Calculated properties

Calculations on nitrogen trapped by the nickel vacancy in AlNi3 [Pm-3m] (N coordination: 5 Ni, incl. E_f(V_Ni) vs. elemental Ni, N source: N2 gas) with r²SCAN+rVV10 on rescaled r²SCAN geometries (remark: not checked against measurements; run without spin, though r2SCAN would give the crystal moments) yield a solution energy without ZPE correction of 0.93 eV and a ZPE-corrected solution energy (ZPE from r2SCAN) of 0.97 eV.

Calculations on Ge_i in amorphous Hf41Si11N48 (atom relaxed after insertion at the largest voids, unweighted mean over sites) with PBEsol on r²SCAN geometries (remark: not checked against measurements; a learned potential made the glass) yield a dissolution energy relative to bulk Ge of 0.70 eV.

Calculations on Mo_i in amorphous SrTiO3 (charge q = +3, E_F − E_VBM = E_g/2, mean of the per-cell minimum-energy sites) with r²SCAN (remark: not checked against measurements; a learned potential made the glass) yield a dissolution energy relative to bulk Mo of -0.57 eV and a solution energy relative to a free Mo atom of -6.18 eV.

With RPBE on r²SCAN geometries, we obtain for cadmium on the platinum site (Cd(Pt)) in Al2Pt [Fm-3m] (remark: not checked against measurements) a heat of solution of cadmium (references: bulk Cd and bulk Pt) of 3.23 eV.

Calculations on iridium on the hafnium site (Ir(Hf)) in HfB2 [P6/mmm] (element-rich limits at μ_i = μ_i(pure element) or where a vacancy formation energy reaches zero, other compounds neglected) with r²SCAN (remark: not checked against measurements; may not be converged with the cell's size) yield a solution energy of Ir under Hf-rich conditions, relative to bulk Ir of 5.61 eV and a solution energy of Ir under B-rich conditions, relative to bulk Ir of 2.40 eV.

With DD-PBE0 on r²SCAN geometries, we obtain for an extra Ni atom in OSG (SiCOH) in which one quarter of the bridges are CH2 (charge q = -1, E_F − E_VBM = E_g/2, mean of the per-cell minimum-energy sites) (remark: not checked against measurements; the glass is a bond-switching model) a solution energy relative to a free Ni atom of 0.98 eV.

Calculations on silicon on the aluminum site (Si(Al)) in AlSc [Pm-3m] with PBEsol on r²SCAN geometries (remark: not checked against measurements) yield a heat of solution of silicon (references: bulk Si and bulk Al) of -0.13 eV.

With RPBE on rescaled r²SCAN geometries, we obtain for fluorine trapped by the silicon vacancy in CoSi2 [Fm-3m] (F with 1 Si and 2 Co neighbors, including Si vacancy formation, chemical potentials from gaseous F2 for F and the pure element for Si) (remark: not checked against measurements) a solution energy without ZPE correction of 0.62 eV and a ZPE-corrected solution energy (ZPE from r2SCAN) of 0.65 eV.

Calculations on iron on the silicon site (Fe(Si)) in NbSi2 [P6_222] (element-rich limits at μ_i = μ_i(pure element) or where a vacancy formation energy reaches zero, other compounds neglected) with r²SCAN (remark: not checked against measurements) yield a solution energy of Fe under Nb-rich conditions, relative to bulk Fe of 0.68 eV and a solution energy of Fe under Si-rich conditions, relative to bulk Fe of 1.48 eV.

Calculations on one Ne atom in Sc2O3 in non-crystalline form (lowest-energy site in one cell, centered 2.21 Å from the nearest atom of the pristine glass, shortest contact Ne–Sc 2.28 Å) with rev-vdW-DF2 on r²SCAN+rVV10 geometries (remark: not checked against measurements; a learned potential made the glass) yield a solution energy E_sol (gas-phase reference, negative = bound) of 1.28 eV.

With RPBE on rescaled r²SCAN geometries, we obtain for fluorine trapped by the carbon vacancy in Ta2C [P-3m1] (vacancy creation plus F insertion beside 6 Ta, HF dissociating to supply F and give off H2, removed C at the pure element's chemical potential) (remark: not checked against measurements) a solution energy without ZPE correction of 4.58 eV and a ZPE-corrected solution energy (ZPE from r2SCAN) of 4.52 eV.

Calculations on an extra Ir atom in amorphous La2Hf2O7 (charge +3, Fermi level at mid-gap, mean over cells' lowest sites) with r²SCAN+rVV10 on r²SCAN geometries (remark: not checked against measurements; a learned potential made the glass; the glass settled further in some cells) yield a dissolution energy relative to bulk Ir of 3.71 eV and a solution energy relative to a free Ir atom of -3.87 eV.

Calculations on S trapped at a vacancy of Ti in TiAlN2 [I41/amd] (S next to 2 N, one Al atom moved from its own site to a site of Ti, including the vacancy's formation, S taken from S2 gas, removed Ti referred to the pure element) with PBEsol on rescaled r²SCAN geometries (remark: not checked against measurements) yield a solution energy without ZPE correction of 6.41 eV and a ZPE-corrected solution energy (ZPE from r2SCAN) of 6.47 eV.

Calculations on indium on the titanium site (In(Ti)) in Ti5Si3 [P6_3/mcm] (lowest-energy inequivalent site, rich limits bounded by the elemental phases or spontaneous vacancy formation, competing compounds not considered) with PBEsol on r²SCAN geometries (remark: not checked against measurements) yield a solution energy of In under Ti-rich conditions, relative to bulk In of 1.79 eV and a solution energy of In under Si-rich conditions, relative to bulk In of 0.45 eV.

Calculations on interstitial Nb in Ta4N3 [I4/mmm] (vacancy-ordered rock-salt structure) with RPBE on r²SCAN geometries (remark: not checked against measurements) yield a dissolution energy of Nb, referenced to bulk Nb of 8.48 eV.

Calculations on gold on the titanium site (Au(Ti)) in TiSi [Pnma] with r²SCAN (remark: not checked against measurements) yield a heat of solution of gold (references: bulk Au and bulk Ti) of 3.50 eV.

With RPBE on r²SCAN geometries, we obtain for scandium on the osmium site (Sc(Os)) in AlOs [Pm-3m] (element-rich limits at μ_i = μ_i(pure element) or where a vacancy formation energy reaches zero, other compounds neglected) (remark: not checked against measurements) a solution energy of Sc under Os-rich conditions, relative to bulk Sc of 0.13 eV and a solution energy of Sc under Al-rich conditions, relative to bulk Sc of -0.59 eV.

With PBEsol on r²SCAN geometries, we obtain for palladium on the molybdenum site (Pd(Mo)) in Mo3Si [Pm-3n] (element-rich limits at μ_i = μ_i(pure element) or where a vacancy formation energy reaches zero, other compounds neglected) (remark: not checked against measurements) a solution energy of Pd under Mo-rich conditions, relative to bulk Pd of 1.41 eV and a solution energy of Pd under Si-rich conditions, relative to bulk Pd of 0.91 eV.

Calculations on iron on the aluminum site (Fe(Al)) in AlTa2C [P6_3/mmc] with RPBE on r²SCAN geometries (remark: not checked against measurements) yield a heat of solution of iron (references: bulk Fe and bulk Al) of 0.98 eV.

Calculations on K_i in amorphous Ru37Ta37N26 (atom relaxed after insertion at the largest voids, unweighted mean over sites) with RPBE on r²SCAN geometries (remark: not checked against measurements; a learned potential made the glass) yield a dissolution energy relative to bulk K of 2.97 eV.

Calculations on Co_i in amorphous GeSe (charge q = +2, E_F − E_VBM = E_g/2, mean of the per-cell minimum-energy sites) with r²SCAN (remark: not checked against measurements; a learned potential made the glass) yield a dissolution energy relative to bulk Co of 0.32 eV and a solution energy relative to a free Co atom of -4.31 eV.

With optB86b-vdW on r²SCAN geometries, we obtain for an interstitial palladium atom (Pd(i)) in RhSi [Pnma] (remark: not checked against measurements; it pushes an atom of Rh off its site) a dissolution energy of Pd, referenced to bulk Pd of 2.63 eV.

With r²SCAN, we obtain for oxygen trapped by the zirconium vacancy in ZrN [Fm-3m] (O coordinated by 3 Zr and 4 N, vacancy formation energy included, O from H2O releasing H2, removed Zr referenced to elemental Zr) (remark: not checked against measurements; a site further from the vacancy may bind it more) a solution energy without ZPE correction of 4.09 eV and an E_sol (with ZPE) of 3.89 eV.

Calculations on one argon atom captured by a single vacancy in Ti [P6_3/mmc] (Ar with 12 Ti in its coordination shell, energy to create the vacancy included, uptake from Ar gas) with RPBE on rescaled r²SCAN geometries (remark: not checked against measurements) yield a solution energy without ZPE correction of 5.90 eV and a ZPE-corrected solution energy (ZPE from r2SCAN) of 5.92 eV.

With r²SCAN, we obtain for platinum on the aluminum site (Pt(Al)) in Al3Ni2 [P-3m1] (lowest-energy inequivalent site) (remark: not checked against measurements) a heat of solution of platinum (references: bulk Pt and bulk Al) of 0.57 eV.

With optB86b-vdW on r²SCAN geometries, we obtain for Sn on Ta's site in TaN [P-6m2] (remark: not checked against measurements) a heat of solution of tin (references: bulk Sn and bulk Ta) of 5.16 eV.